Calculated properties

[transition-state theory on r2SCAN+rVV10 (no better than guessing on published processes)] bare Mo(110) versus amorphous Si3N4 with 4.3 NH2 and 4.3 NH per nm², initial uptake of MoCl5 after the inhibitor 1-hexyne (100 Pa; a layer with a one-molecule gap in each cell wherever it stays), precursor at 10 Pa (remark: this method missed its lab check on sticking probabilities; first steps on ideal surfaces, not a film's selectivity; one patch of a glass that a learned potential made; the limits are for a further step that takes 1 s or no time; the slab has a lower form; this approach missed its lab check on selectivity; uptake on Mo(110) is rough; uptake on Si3N4 may be too high): log10 uptake-rate ratio, Mo(110) over Si3N4, at 400 °C (lower bound) = -2.8, log10 uptake-rate ratio, Mo(110) over Si3N4, at 550 °C (lower bound) = -5.1, upper bound of log_10(r_Mo(110)/r_Si3N4), r = uptake rate, at 400 °C = -0.2, upper bound of log_10(r_Mo(110)/r_Si3N4), r = uptake rate, at 550 °C = -0.3